DFT results

Sr2PtCu (R3m); DFT-r2SCAN; bulk modulus: 27 GPa